formula	symmetry	system	method	result
NbW3SSe7	P3m1	+1% uniaxial strain along [1-100]	PBE+D3(BJ)	a-axis length 3.320 Å; cell parameter along the c axis 25.23 Å; density 8.529 g cm⁻³; mean nearest-neighbour distance 2.529 Å; d_min(W–first shell) 2.430 Å; maximum first-shell bond length around tungsten 2.555 Å
PbGeSe2	P4/mmm, #123	-	PW91	formation energy per atom -0.34 eV/atom